DFT results

In-Ga-Zn oxide (amorphous, 2:3:1 metal atomic ratio), Ga atom (neighbours O at 1.86, 1.86 and 1.88 Å; nearest metal Ga at 2.82 Å; 1.63 Å from the defect) with the most spin in its sphere at an O vacancy with one H 2.3 Å away (charge 0; as H on metal; the missing O was bonded to 2 Ga and 1 Zn; the metals nearest to the vacant site are Ga at 1.6 Å, Zn at 2.6 Å, Ga at 2.9 Å, Zn at 3.4 Å and Ga at 3.4 Å); HSE06 on r²SCAN geometries (remark: a learned potential made the glass; this form is never the stable one in HSE06); net s spin on the atom (in its PAW sphere): 0.180 electrons; net p spin on the atom (in its PAW sphere): 0.136 electrons; net d spin on the atom (in its PAW sphere): 0.002 electrons
a-InGaZnO4 at a low density of 5.24 g/cm³, In atom (neighbours O at 2.05, 2.09 and 2.14 Å; nearest metal Zn at 3.03 Å; 3.3 Å from the defect) with the most spin in its sphere at an O vacancy holding one H (charge 0; as H on metal; the missing O was bonded to 2 In and 2 Zn; nearest metals Zn at 1.8 Å, Zn at 2.0 Å, Ga at 3.3 Å, In at 3.3 Å and In at 3.4 Å); r²SCAN (remark: a learned potential made the glass; it may ionize in a larger cell; this form is never the stable one in HSE06); net s spin on the atom (in its PAW sphere): 0.159 electrons; net p spin on the atom (in its PAW sphere): 0.065 electrons; net d spin on the atom (in its PAW sphere): 0.007 electrons
a-Ga-Zn-O (cation ratio Ga:Zn = 1:1), O atom (neighbours Ga at 1.91 Å (which has 4 O), Ga at 1.94 Å (4 O), Zn at 2.03 Å (4 O), Zn at 2.19 Å (3 O); 3.31 Å from the defect) at an O vacancy holding one H (charge 0; as H on metal; the missing O was bonded to 1 Ga and 3 Zn; nearest metals Zn at 1.7 Å, Zn at 2.0 Å, Ga at 2.2 Å, Zn at 2.7 Å and Zn at 3.0 Å); r²SCAN (remark: a learned potential made the glass; it may ionize in a larger cell; this form is never the stable one in HSE06); net s spin on the atom (in its PAW sphere): 0.006 electrons; net p spin on the atom (in its PAW sphere): 0.034 electrons
amorphous In-Ga oxide (In:Ga = 1:2), O atom (neighbours Ga at 1.80 Å (which has 3 O), Ga at 1.85 Å (4 O), In at 2.25 Å (5 O); 5.47 Å from the defect) at an O vacancy holding one H (charge 0; as H on metal; the missing O was bonded to 2 In and 2 Ga; nearest metals Ga at 1.7 Å, Ga at 2.3 Å, In at 2.4 Å, In at 2.6 Å and Ga at 3.6 Å); LAK on r²SCAN geometries (remark: a learned potential made the glass; it may ionize in a larger cell; this form is never the stable one in HSE06); net s spin on the atom (in its PAW sphere): 0.014 electrons; net p spin on the atom (in its PAW sphere): 0.088 electrons
amorphous Ga-Zn oxide (Ga:Zn = 1:2), H atom (neighbours Zn at 1.67 Å (which has 3 O), Zn at 1.68 Å (3 O); nearest O at 2.59 and 2.68 Å) at an O vacancy with one H 2.1 Å away (charge 0; as H on metal; the missing O was bonded to 1 Ga and 3 Zn; the metals nearest to the vacant site are Ga at 1.7 Å, Zn at 2.1 Å, Zn at 2.4 Å, Zn at 2.4 Å and Zn at 3.3 Å); HSE06 on r²SCAN geometries (remark: a learned potential made the glass; it may ionize in a larger cell; this form is never the stable one in HSE06); net s spin on the atom (in its PAW sphere): 0.003 electrons
amorphous Ga-Zn oxide (Ga:Zn = 5:1), O atom (neighbours Ga at 1.84 Å (which has 4 O), Zn at 1.87 Å (4 O), Ga at 1.91 Å (3 O); 2.93 Å from the defect) at an O vacancy holding one H (charge 0; as H on metal; the missing O was bonded to 3 Ga; nearest metals Ga at 2.0 Å, Ga at 2.0 Å, Ga at 2.1 Å, Ga at 3.2 Å and Ga at 3.4 Å); r²SCAN (remark: a learned potential made the glass; it may ionize in a larger cell; this form is never the stable one in HSE06); net s spin on the atom (in its PAW sphere): 0.016 electrons; net p spin on the atom (in its PAW sphere): 0.035 electrons
In-Ga-Zn oxide (amorphous, 2:1:1 metal atomic ratio), In atom (neighbours O at 2.04, 2.10, 2.13, 2.16 and 2.23 Å; nearest metal In at 3.04 Å; 4.28 Å from the defect) at an O vacancy (charge +1; the missing O was bonded to 2 In, 1 Ga and 1 Zn; nearest metals Ga at 2.2 Å, Zn at 2.2 Å, In at 2.4 Å, In at 2.7 Å and In at 3.2 Å); HSE06 on r²SCAN geometries (remark: a learned potential made the glass; this form is never the stable one in HSE06); net s spin on the atom (in its PAW sphere): 0.002 electrons; net p spin on the atom (in its PAW sphere): 0.000 electrons; net d spin on the atom (in its PAW sphere): 0.000 electrons